KI₃ in Amm2
functional: r2SCAN
total magnetic moment per atom: 0.00 Bohr magnetons per atom

NaIn₂Cl₃ in I4/mmm
functional: r²SCAN+rVV10
total magnetic moment per atom: 0.00 Bohr magnetons per atom

Fe₇O₉F₃ in P1
functional: r²SCAN+U
total magnetic moment per atom: 0.26 Bohr magnetons per atom

LiBeAlN₂ in P2₁/c
functional: r2SCAN
total magnetic moment per atom: 0.00 Bohr magnetons per atom

RbSiB in C2/m
functional: PBEsol
total magnetic moment per atom: 0.00 Bohr magnetons per atom

LiScSe₂ in Pm
functional: r²SCAN+rVV10
total magnetic moment per atom: 0.00 Bohr magnetons per atom

SnBi₂ in R3m
functional: r2SCAN
total magnetic moment per atom: 0.00 Bohr magnetons per atom

CrB₄ in Immm
functional: r2SCAN
total magnetic moment per atom: 0.00 Bohr magnetons per atom